Calculated properties

At the DFT (r2SCAN) level, a neutral native Bi interstitial (Bi$_\text{i}$) in Sc$_{10}$Ga$_{3}$Bi$_{3}$ (P$\bar{6}$2m) (supercell size: 32 atoms, reference: pure elements) shows a defect formation enthalpy ΔH$_{f}$ of -0.33 eV. At the hybrid DFT (HSE06) level, a neutral Sr interstitial in SrNiTeO6 (P312) (27-atom cell, from the pure elements) (remark: doubtful: it includes the strain energy of another functional's geometry) shows a defect formation enthalpy ΔH$_{f}$ of -3.49 eV.